Calculated properties

## freestanding (010)-oriented Hf<sub>0.5</sub>Zr<sub>0.5</sub>O<sub>2</sub> thin film 4 cation layers thick, cut from the ferroelectric orthorhombic Pca2_1 phase, polar axis c, Hf and Zr in alternate planes, with 2 H2O taken up on each face per 27 Å² cell
one-shot HSE06 on r²SCAN+rVV10 orbitals and geometries results
remark: not checked against measurements; the bare film is only metastable; sensitive to the arrangement of H
Δ(E<sub>vac</sub> − E<sub>VBM</sub>) relative to the bare film (bulk VBM, mean of the two faces): -0.49 eV